Calculated properties

- Pb3Te2At2 (C2/m): r²SCAN+rVV10 mean Bader charge (Pb) 0.79 e, mean Bader charge (Te) -0.73 e, mean Bader charge (At) -0.45 e
- C4H4MnN8O2 (P21/c): r²SCAN+rVV10 mean Bader charge (Mn) 1.60 e, mean Bader charge (C) 0.50 e, mean Bader charge (O) -0.67 e, mean Bader charge (N) -0.38 e, mean Bader charge (H) 0.19 e
- EuIr2Si2 (I4/mmm): DFT (r2SCAN) mean Bader charge (Eu) 1.42 e, mean Bader charge (Ir) -1.50 e, mean Bader charge (Si) 0.79 e
- magnesium nickel boride (Mg3Ni20B6) (Fm-3m): DFT (r2SCAN) mean Bader charge (Mg) 1.61 e, mean Bader charge (Ni) -0.14 e, mean Bader charge (B) -0.34 e
- Mn(H2PO4)2·2H2O (P21/c): r²SCAN+U+rVV10 mean Bader charge (Mn) 1.63 e, mean Bader charge (H) 0.66 e, mean Bader charge (P) 3.88 e, mean Bader charge (O) -1.47 e
- cobalt silicide (Co5Si) (Cmmm): DFT (r2SCAN) mean Bader charge (Co) -0.05 e, mean Bader charge (Si) 0.27 e
- magnesium cobalt oxide (Mg3Co2O7) (Cmc21): r²SCAN+U mean Bader charge (Mg) 1.76 e, mean Bader charge (Co) 1.66 e, mean Bader charge (O) -1.23 e
- Sc2Ni3Zn4 (Fmmm): DFT (r2SCAN) mean Bader charge (Sc) 1.52 e, mean Bader charge (Ni) -0.64 e, mean Bader charge (Zn) -0.28 e
- C12H9BrN2O2S (P-1): r²SCAN+rVV10 mean Bader charge (C) 0.08 e, mean Bader charge (H) 0.17 e, mean Bader charge (O) -1.39 e, mean Bader charge (N) -1.40 e, mean Bader charge (S) 3.17 e, mean Bader charge (Br) -0.11 e
- C8H17N3O5 (P21): r²SCAN+rVV10 mean Bader charge (C) 0.73 e, mean Bader charge (H) 0.26 e, mean Bader charge (O) -1.28 e, mean Bader charge (N) -1.28 e
- Sr4SbPO (I4mm): r²SCAN+rVV10 mean Bader charge (Sr) 1.42 e, mean Bader charge (Sb) -2.07 e, mean Bader charge (P) -2.09 e, mean Bader charge (O) -1.53 e
- C8H6BrN3O2 (P-1): r²SCAN+rVV10 mean Bader charge (C) 0.67 e, mean Bader charge (H) 0.17 e, mean Bader charge (O) -1.22 e, mean Bader charge (N) -1.32 e, mean Bader charge (Br) -0.03 e
- AcPaPt2Ge2 (P-3m1): DFT (r2SCAN) mean Bader charge (Ac) 1.79 e, mean Bader charge (Pa) 1.86 e, mean Bader charge (Pt) -1.38 e, mean Bader charge (Ge) -0.44 e
- potassium yttrium actinium selenide (K3YAc2Se6) (C2/m): r²SCAN+rVV10 mean Bader charge (K) 0.80 e, mean Bader charge (Y) 1.99 e, mean Bader charge (Ac) 1.99 e, mean Bader charge (Se) -1.40 e
- barium gallium hydride (BaGa2H2) (P-3m1): DFT (r2SCAN) mean Bader charge (Ba) 1.38 e, mean Bader charge (Ga) -0.13 e, mean Bader charge (H) -0.55 e
- cesium calcium scandium bromide (CsCaScBr6) (P312): r²SCAN+rVV10 mean Bader charge (Cs) 0.88 e, mean Bader charge (Ca) 1.56 e, mean Bader charge (Sc) 1.94 e, mean Bader charge (Br) -0.73 e
- potassium gold chloride (K2AuCl4) (P4/mmm): r²SCAN+rVV10 mean Bader charge (K) 0.86 e, mean Bader charge (Au) 0.61 e, mean Bader charge (Cl) -0.58 e
- Ti-Nb-Rh compound Ti5NbRh6 (Immm): DFT (r2SCAN) mean Bader charge (Ti) 1.43 e, mean Bader charge (Nb) 0.73 e, mean Bader charge (Rh) -1.31 e
- Rb3GeSe3 (C2/m): r²SCAN+rVV10 mean Bader charge (Rb) 0.80 e, mean Bader charge (Ge) 0.78 e, mean Bader charge (Se) -1.06 e
- AmMo2O7F (P2/c): DFT (r2SCAN) mean Bader charge (Am) 2.32 e, mean Bader charge (Mo) 2.79 e, mean Bader charge (O) -1.02 e, mean Bader charge (F) -0.75 e
- Mg-In-Sn compound MgIn3Sn (P21/c): DFT (r2SCAN) mean Bader charge (Mg) 1.47 e, mean Bader charge (In) -0.23 e, mean Bader charge (Sn) -0.77 e
- titanium iron phosphide (Ti3Fe5P4) (Pm): DFT (r2SCAN) mean Bader charge (Ti) 1.43 e, mean Bader charge (Fe) 0.17 e, mean Bader charge (P) -1.29 e
- Y6SbP2S3 (C2/m): DFT (r2SCAN) mean Bader charge (Y) 1.78 e, mean Bader charge (Sb) -1.76 e, mean Bader charge (P) -2.05 e, mean Bader charge (S) -1.61 e
- Zr2Se2S (Immm): DFT (r2SCAN) mean Bader charge (Zr) 1.87 e, mean Bader charge (Se) -1.19 e, mean Bader charge (S) -1.36 e
- Sr-In-Al compound Sr3In9Al2 (Immm): DFT (r2SCAN) mean Bader charge (Sr) 1.34 e, mean Bader charge (In) -0.46 e, mean Bader charge (Al) 0.05 e
- Hf2Ir5Ga (Pbam): DFT (r2SCAN) mean Bader charge (Hf) 1.89 e, mean Bader charge (Ir) -0.86 e, mean Bader charge (Ga) 0.54 e
- Sc-Mn-Pd compound ScMn2Pd5 (I4/mmm): DFT (r2SCAN) mean Bader charge (Sc) 1.67 e, mean Bader charge (Mn) 0.80 e, mean Bader charge (Pd) -0.65 e
- cesium rubidium cerium fluoride (CsRb2CeF6) (P21/c): r²SCAN+U mean Bader charge (Cs) 0.92 e, mean Bader charge (Rb) 0.91 e, mean Bader charge (Ce) 2.29 e, mean Bader charge (F) -0.84 e
- Nb6VRh (I4/mmm): DFT (r2SCAN) mean Bader charge (Nb) 0.21 e, mean Bader charge (V) 0.32 e, mean Bader charge (Rh) -1.58 e
- Rb2WSe4 (Pnma): r²SCAN+rVV10 mean Bader charge (Rb) 0.83 e, mean Bader charge (W) 1.47 e, mean Bader charge (Se) -0.78 e
- radium bismuth magnesium oxide (Ra3Bi2MgO9) (P-3m1): DFT (r2SCAN) mean Bader charge (Ra) 1.63 e, mean Bader charge (Bi) 2.53 e, mean Bader charge (Mg) 1.78 e, mean Bader charge (O) -1.30 e
- manganese tin vanadium fluoride (MnSnVF6) (P-31c): r²SCAN+U mean Bader charge (Mn) 1.64 e, mean Bader charge (Sn) 1.70 e, mean Bader charge (V) 1.62 e, mean Bader charge (F) -0.83 e